First-principles data

[LDA] CsCrAsPTe7 (P1, #1) (remark: doubtful: it includes the strain energy of another functional's geometry): CsCrP2Te7–CsCrAs2Te7 mixing energy (C2 endmembers as reference) = -0.849 meV/atom